DFT results

Ca-Zn-Al compound CaZn3Al (space group I4mm, #107) by LDA -> calculated electronic band gap 0.00 eV
Ta4In (space group I4/m) by N12-SX -> calculated electronic band gap 0.00 eV
KRhTe2 (space group R3m) by r²SCAN -> calculated electronic band gap 0.71 eV
CdI2-type vanadium(II) bromide (space group P-3m1, #164), nanosheet, 1 layer thick by rVV10 (remark: not the ground state) -> calculated electronic band gap 1.33 eV
lithium indium diselenide (space group R-3m, #166) by HISS -> calculated electronic band gap 1.91 eV [experiment: LiInSe2 (Pna21): band gap 2.86 eV]
rubidium aluminum sulfide RbAlS2 (space group Ama2, #40) by HSE12+SOC -> calculated electronic band gap 4.58 eV
potassium cadmium fluoride KCd2F5 (space group Immm, #71), (1 0 0) surface, 7.0 Å thick film by HSE06 -> calculated electronic band gap 5.37 eV
niobium telluride Nb2Te3 (space group P2_1/m, #11) by MS0 -> calculated electronic band gap 0.00 eV
BrCl2RbSr (space group P4/mbm, #127) by HSE06 -> calculated electronic band gap 5.90 eV
Ti-Mn-Ga compound TiMn2Ga3 (space group Cmmm, #65) by PBEsol+DMFT -> calculated electronic band gap 0.00 eV
NaCoF3 (space group Cmcm), (110) surface, 11.4 Å film by r²SCAN -> calculated electronic band gap 1.51 eV
Sc-In-Al compound Sc5In2Al (space group I4/mmm, #139), (1 0 0) surface, 8.9 Å thick film by LDA -> calculated electronic band gap 0.00 eV
ordered AgIn0.5Ga0.5SeTe (1 0 0) surface (space group C2, #5), 6.2 Å thick film by r²SCAN (remark: doubtful: the cells may differ in a second way, such as a distortion that only some of them made, so their differences needn't come from the stated change) -> calculated electronic band gap 1.01 eV
yttrium gallium selenide YGaSe2 (space group R-3m, #166), (11-20) surface, 10.1 Å thick film by HSE06 -> calculated electronic band gap 1.11 eV
zirconium tantalum niobium nitride ZrTa2NbN4 (space group P4mm, #99), (1 1 0) surface, 11.0 Å thick film by HSE06 -> calculated electronic band gap 0.00 eV
Mg-La-Ir-Au compound Mg3La3Ir2Au (space group P-62m, #189), (10-10) surface, 13.1 Å thick film by HISS -> calculated electronic band gap 0.00 eV